Computed values

Within derived from G₀W₀@r2SCAN (with r2SCAN's spin-orbit coupling added), BiSI in P3m1, No. 156 is found to have a calculated distance of the quasiparticle gap (G₀W₀ with SOC) from 1.7 eV of 0.26 eV.
Within r2SCAN+rVV10, from the Fermi surface, NaLaRhH₆ in F-43m, No. 216 is found to have a mean free-carrier plasma frequency ω_pl of 2.83 eV.
Within a calculation of effective masses (r2SCAN on HSE06's structure, without spin-orbit coupling), Cd2TiO4 in Pbam is found to have a r²SCAN mean hole effective mass m_h* of 1.26 m0, a m*_DOS,e of 0.35 m0, a lightest principal electron mass of 0.30 m0, a heaviest principal electron mass of 0.46 m0, a vertical energy gap from the conduction band edge to the next band up of 0.77 eV and a m*_DOS,h of 1.42 m0.
Within anisotropic Eliashberg theory in PBEsol, LaMgZn in P-62m is found to have an anisotropic Eliashberg T_c of 1.3 K.
LiAlS₂ in P4₁2₁2, No. 92 was studied in r2SCAN, where its crystal density equals 1.98 g/cm^3, its signed distance to the hull of all other phases (positive above) equals 31 meV atom⁻¹ and its E_coh equals 4.21 eV per atom.
Within r2SCAN+rVV10, YNiTe₄ in P4/nmm, No. 129 is found to have a crystal density of 6.43 g/cm^3, a signed distance to the hull of all other phases (positive above) of 108 meV atom⁻¹, an E_coh of 3.93 eV per atom and a density of states at the Fermi energy of 0.33 per eV per atom.
Within PBE, Ta3Ru4Rh2B6 in P1 is found to have a total magnetic moment per atom of 0.00 μB/atom.
Rb₂Al₂B₂O₇ in P2₁/c, No. 14 (temperature: 300) was studied in Boltzmann equation in PET-MAD, on a structure that the potential relaxed and DFT didn't, where its mode-averaged relative phonon linewidth ⟨Γ/ω⟩ (MLFF + BTE, 300 K) equals 8.1 %.
Lu₄ReTe₂ in I4/mcm, No. 140 was studied in r2SCAN+rVV10, where its cell volume per atom equals 26.9 Å³/atom.
KBaRu4As4 in Cmmm was studied in r2SCAN, where its width of the energy window where the principal components of Re ε differ in sign equals 0.00 eV, its C* equals 4, its CIELAB lightness equals 71, its colour coordinate a* equals 3, its CIELAB b* equals 2 and its plasma energy (minimum over polarisation directions) equals 2.18 eV.
Si₄O₅(PO₄)₂ in P-1, No. 2 was studied in r2SCAN, where its signed distance to the hull of all other phases (positive above) equals 67 meV atom⁻¹.
Within r2SCAN+rVV10, ordered Zr₀.₅Ti₀.₅S₂ in P2/m, No. 10 is found to have a frequency of the softest optical mode at the Brillouin-zone center of 49 cm-1 and an ω_max(Γ) with LO–TO splitting of 371 cm-1.